DFT results

Y2CH2 in P-3m1, substitutional N on the C site (NC), 1 in 6; PBE; electronic DOS in a window of about ±0.4 eV centered on the Fermi energy 0.180 states/eV per atom